{"compound": "MgLaAl2", "space_group": "P4/mmm, #123", "method": "optPBE-vdW", "bulk modulus [GPa]": 51}